Calculated properties

Task: estimate the r2SCAN result for orthorhombic BaMgPtZn2 [No. 44].
Answer: color coordinate L* 83, a* (CIELAB colour) 0.00, CIELAB b* 11 and chroma C* 11

Task: estimate the r2SCAN result for orthorhombic NbRhIr4 [No. 65].
Answer: color coordinate L* 85, a* (CIELAB colour) 1, CIELAB b* 1 and chroma C* 2

Q: What does r2SCAN give for cubic LaSc2O4 [No. 227]?
A: The color coordinate L* is 25, the a* (CIELAB colour) is -2, the CIELAB b* is -14 and the chroma C* is 14.

Task: estimate the r2SCAN result for rhombohedral Ti2AsN [No. 160].
Answer: color coordinate L* 76, a* (CIELAB colour) 1, CIELAB b* 2 and chroma C* 2